Compound; System; Theory; Remark; Result
amorphous SiO2 surface bearing 4.1 OH groups per nm²; "reaction O-[C3H9Si]* + Ru(EtCp)2 → O-Ru(EtCp)* + [C3H9Si]EtCp (Ru(EtCp)2 = bis(ethylcyclopentadienyl)ruthenium) at a full inhibitor layer of hexamethyldisilazane (bound by SiMe3(NHSiMe3) + H* → SiC3H9* + SiC3H11N; 2.8 per nm²), less one molecule per cell,, slab cell with a surface area of 1.45 nm²"; r2SCAN+rVV10; "not checked against measurements; one patch of a glass that a learned potential made; the separated products may be too high; the slab has a lower form"; net reaction energy with reactants and products at infinite separation 3.53 eV
Si0.5Ge0.5(100)-(2×1), with one H on each dimer atom; "etch step (*Ge)(*Si)SiH2 + H(g) → (*Si)SiH3 + *Ge• (H• breaking the Si-Ge back bond, from the Si side; once the site has reacted with 1 H2), at a site where one Si atom starts bonded to H at 1.49, H at 1.49, Si at 2.35, Ge at 2.39 Å, 1.22 nm² cell"; HSE06-D3(BJ)//r2SCAN+rVV10 with a CCSD(T) cluster correction; "not checked against measurements; one random arrangement of the alloy"; reaction energy referenced to the separated reactants -1.12 eV
CH2NH_ad → CHNH_ad + H_ad on the (010) facet of ScSi terminated by both Sc and Si (axis lengths c < a < b); -; optB88-vdW//rev-vdW-DF2; not checked against measurements; energy change of the surface reaction, each species adsorbed on its own -0.02 eV
otherwise clean Si(001)-2×1; "reaction SiCl2* → SiCl* + Cl* (decomposition of an adsorbed fragment; the group's Cl moves to a surface Si atom that is bonded to its site) bridging neighbouring atoms of two dimers in one row (Si and Si), 2.36 nm² cell"; rev-vdW-DF2//r2SCAN+rVV10; "not checked against measurements; a state with two lone dangling bonds may have a lower, spin-polarized form"; reaction energy ΔE -0.46 eV
elementary step CH2CHCHCH2* + * → CH2CHCHCH* + H* on tetragonal MoSi2(112) with Si termination; -; rev-vdW-DF2; not checked against measurements; energy change of the surface reaction, each species adsorbed on its own 0.26 eV
reaction Al(CH3CH(CH2)CH3)3I* → Al(CH3CH(CH2)CH3)2I* + CH3CH(CH2)CH3* on Al-terminated θ-CuAl2(001); -; r2SCAN+rVV10//rev-vdW-DF2; this method puts whole depositions too far uphill; energy change of the surface reaction, each species adsorbed on its own -0.47 eV
amorphous HfO2 with 6.7 OH per nm²; "reaction O-[C3H9Si]* + HfCp(NMe2)3 → O-Hf(C5H5)(NMe2)2* + [C3H9Si]NMe2 (HfCp(NMe2)3 = (cyclopentadienyl)tris(dimethylamido)hafnium) at a full inhibitor layer of (dimethylamino)trimethylsilane (bound by SiMe3(NMe2) + H* → SiC3H9* + C2H7N; 2.5 per nm²), less one molecule per cell,, 1.19 nm² cell"; ωB97M-V//r2SCAN+rVV10; "not checked against measurements; one patch of a glass that a learned potential made; other bonds change too"; "energy change of reaction from isolated reactants to adsorbed products -1.20 eV; net reaction energy with reactants and products at infinite separation -0.47 eV"
clean Cu(111) surface; "reaction [C6H5S]* + Hf(NMe2)4 → NMe2* + [C6H5S]Hf(NMe2)3 (Hf(NMe2)4 = tetrakis(dimethylamido)hafnium) at a full inhibitor layer of benzenethiol (bound by PhSH → C6H5S* + ½ H2; 5.4 per nm²), less one molecule per cell,, slab cell with a surface area of 1.48 nm²"; rev-vdW-DF2//r2SCAN+rVV10; not checked against measurements; "energy change of reaction from isolated reactants to adsorbed products 0.94 eV; net reaction energy with reactants and products at infinite separation 1.35 eV"
reaction cyclo[CH(SiH3)CHCHCHCH]* → cyclo[CH(SiH2)CHCHCHCH]* + H* on Si-terminated TiSi(210) (axes b < c < a); -; optB88-vdW//rev-vdW-DF2; not checked against measurements; energy change of the surface reaction, each species adsorbed on its own 0.01 eV
(110) face of germanium capped with hydrogen atoms; "reaction SnH4(g) + H* → SnH3* + H2(g) (exchange with a surface group; the two bonds swap partners) at a surface Ge atom, lateral cell area of 1.36 nm²"; ωB97M-V//r2SCAN+rVV10; "not checked against measurements; other bonds change too; the product isn't quite the equation's"; "net reaction energy including product desorption, from separated reactants to separated products 0.40 eV; E_rxn with the gaseous product still adsorbed, relative to the separated reactants 0.34 eV; desorption energy of the volatile product 0.06 eV"
reaction Ir(acac)(CO)2* → Ir(CO)2* + acac* on Si-terminated IrSi(011) (axes b < a < c); acac: acetylacetonate; optB88-vdW//rev-vdW-DF2; this method puts whole depositions too far uphill; energy change of the surface reaction, each species adsorbed on its own -1.20 eV
clean Pt(111) surface; "reaction MoO2Cl2 → MoO2Cl* + Cl* at a full inhibitor layer of bis(dimethylamino)dimethylsilane (bound by SiMe2(NMe2)2 → SiC6H17N2* + ½ H2; 1.2 per nm²), slab cell with a surface area of 1.67 nm²"; rev-vdW-DF2//r2SCAN+rVV10; not checked against measurements; energy change of reaction from isolated reactants to adsorbed products -1.99 eV
elementary step SiH2F* + * → SiH2* + F* on tetragonal WSi2(112) with Si termination; -; r2SCAN+rVV10//rev-vdW-DF2; not checked against measurements; energy change of the surface reaction, each species adsorbed on its own -0.66 eV
the reaction cyclo[CCHCHCHCHCH]* → cyclo[CCCHCHCHCH]* + H* on Ru/Si-terminated CsCl-type RuSi(110); -; r2SCAN+rVV10//rev-vdW-DF2; not checked against measurements; energy change of the surface reaction, each species adsorbed on its own 0.63 eV
isomerization of cyclic CCCHCHCH(ads) to CCHCHCHC(ads) over Al/Co-terminated CoAl (110); -; r2SCAN+rVV10//rev-vdW-DF2; "not checked against measurements; the energy of spin polarization is rev-vdW-DF2's; the slab's lower magnetic state isn't used"; energy change of the surface reaction, each species adsorbed on its own -1.20 eV
the reaction Hf(N(CH3)2)2(NH2)* → Hf(HN(CH3)2)(N(CH3)2)(NH)* on Hf/N-terminated HfN(100); -; RPBE//rev-vdW-DF2; "this method puts whole depositions too far uphill; the program warned about an electronic state"; energy change of the surface reaction, each species adsorbed on its own -0.06 eV